According to DFT-PBEsol, Al2PSb in P-4m2, #115 (Pm order with 67% unlike pairs) has a total-energy difference E − E(ordered R3m) of -14.94 meV per atom.